- AlSc2N3 in #71: DFT (PBE) enthalpy of formation -1.58 eV/atom
- Co3AlFe2 in #164: DFT-LDA magnetic moment 1.64 μB/atom